First-principles data

crystal, space group, system, theory, remark, result
NbSe5Te3W3, Cm, "neutral Te monovacancy (VTe) (site 3 of 3), 24-atom cell", HSE03, -, DOS within ~0.4 eV of EF 0.312 states/eV per atom
Au3NiPd2Sn6, C2/m, "(110) facet, 8.1 Å film", SOGGA, doubtful: it includes the strain energy of another functional's geometry, surface energy 1.08 J m⁻²